Calculated properties

| Formula | Symmetry | System | Theory | RMS atomic displacement from lattice sites [Å] | Maximum principal strain of any cell against the equal-volume ideal crystal, uncertainty up to 2 percentage points [%] |
|---|---|---|---|---|---|
| AlZr₃ | Pm-3m | randomly distributed Al vacancies, 5.8 defects per 100 lattice sites, i.e. 23% of the Al sublattice | DFT-PBEsol | 0.03 | 0.5 |
| Al (aluminum) | Fm-3m | random distribution of Mg on the Al sublattice, concentration of 12.0 per 100 host sites | DFT-PBEsol | 0.04 | 0.3 |
| TiSi₂ (titanium disilicide) | Fddd | random distribution of Hf on the Ti sublattice, 24.8 defects per 100 lattice sites, i.e. 74% of the Ti sublattice | DFT-PBEsol | 0.05 | 0.5 |
| WC (tungsten carbide) | P-6m2 | random distribution of Ta on the W sublattice, 11.8 defects per 100 lattice sites, i.e. 24% of the W sublattice | DFT-PBEsol | 0.03 | 0.3 |